r2SCAN gives Pt₂CoNb (Pmmn) a density of states at the Fermi level of 0.44 per eV per atom.
r2SCAN+rVV10 predicts that Bi₂ZrCa (R3̄m) has a density of states at the Fermi level of 0.21 per eV per atom.
r2SCAN gives IrFe₃Ti₂ (P6₃/mmc) a density of states at the Fermi level of 0.91 per eV per atom.
r2SCAN+rVV10 predicts that AlSrAs (Pnma) has a density of states at the Fermi level of 0.072 per eV per atom.